Calculated properties

Calculations on AgAlSiS4 (space group I-4, #82) with SCAN yield a hole mass (harmonic mean over directions) of 1.466 m_e. Calculations on NiMo3Se8 (space group R-3, #148) with GGA-PBEsol yield a net magnetic moment of 0.30 μB/atom.